{"compound": "BaCuO2", "space_group": "Cmcm", "system": "start: r²SCAN", "method": "DFT (r²SCAN)", "r2SCAN mean-field band gap underlying one-shot GW [eV]": 1.04}